compound  symmetry  method  result
LaFe12O19  P63/mmc  r2SCAN+U  conduction-band effective mass 2.20 mₑ
CaMgPd<sub>5</sub>P<sub>2</sub>  P4/mmm  r²SCAN  Re ε<sub>r</sub> at 633 nm wavelength -12; optical dielectric constant (imaginary part, 633 nm) 25